Computed values

Q: What does PBEsol ΔSCF on r²SCAN+rVV10 geometries give for an N atom (bonded to 2 C and Al; accepting an H bond from O) of intact adsorbed Al(NMe2)3 on amorphous SiO2 with 4.1 OH per nm² (coverage 0.69 per nm²) (remark: its lab check passed, but had no case like this; one small patch, and a learned potential made the glass; the surface is metastable, as it has a lower form; at best metastable, as a reacted form is lower)?
A: The core-level N 1s binding energy (from the vacuum level of the adsorbate-free surface, calibrated to one measured line) is 404.14 eV.